DFT results

OH-terminated amorphous SiO2 (4.1 OH nm⁻²), reaction O-H* + MoO2Cl2 → O-MoO2Cl* + HCl at a full inhibitor layer of butylphosphonic acid (bound by BuPO3H2 + OH* → PC4H10O3* + H2O; 3.4 per nm²), less one molecule per cell,, 1.45 nm² surface unit cell | ωB97M-V//r2SCAN+rVV10 (remark: not checked against measurements; an unconfirmed saddle; one patch of a glass that a learned potential made; the slab has a lower form) | transition-state energy referenced to the reactants at infinite separation: -0.18 eV | activation barrier from the adsorbed state: 1.09 eV